Ag1 La5 Mg4 (space group P4/mmm), Li on the Ag site, 1 in 4; r2SCAN+D3(BJ)-ATM (remark: doubtful: it includes the strain energy of another functional's geometry); substitutional energy: 0.67 eV
N3 Nb4 Ti2 (space group Cm), Hf on the Nb site (site 3 of 3), 1 in 12; r2SCAN meta-GGA; substitutional energy: -0.23 eV
Al1 Sc1 Zr2 (space group P4/mmm), Mn on the Zr site, 1 in 16; SevenNet-0 (machine-learned potential); substitutional energy: 0.70 eV
Mg1 S2 Te1 Zn2 (space group Imm2), Cu on the Mg site, 1 in 5; DFT-LDA (remark: doubtful: it includes the strain energy of another functional's geometry); substitutional energy: 1.91 eV
Ag1 Ba1 Ge1 Mg2 (space group I4mm), Sn on the Ge site, 1 in 5; r2SCAN meta-GGA; substitutional energy: 0.04 eV
As2 Cd1 (space group I4122), Li on the Cd site, 1 in 8; HSE06 hybrid DFT (remark: doubtful: it includes the strain energy of another functional's geometry); substitutional energy: 0.19 eV
L21 TaCo2Al, Nb on the Co site, 1 in 16; r2SCAN meta-GGA; substitutional energy: 2.65 eV
Cs2 Hg3 S8 Sn2 (space group P-1), Al on the Hg site (3-fold site), 1 in 6; DFT-LDA (remark: doubtful: it includes the strain energy of another functional's geometry); substitutional energy: -1.46 eV
Cs2NbSeCl5 (space group I4mm), Br substituting for Se, 1 in 4; DFT-LDA (remark: doubtful: it includes the strain energy of another functional's geometry); substitutional energy: -1.03 eV
PtS (space group P42/m), W substituting for Pt (site 3 of 3), 1 in 16; HSE06 hybrid DFT (remark: doubtful: it includes the strain energy of another functional's geometry); substitutional energy: 2.59 eV
Ti2Pd3In (space group P-3m1), Zn substituting for Pd (next to 1 In, 6 Pd and 7 Ti), 1 in 18; GGA-PBEsol; substitutional energy: 0.40 eV
MoFeIr6 (space group P4/mmm), Nb substituting for Mo, 1 in 4; GGA-PBEsol (remark: not the ground state); substitutional energy: -1.06 eV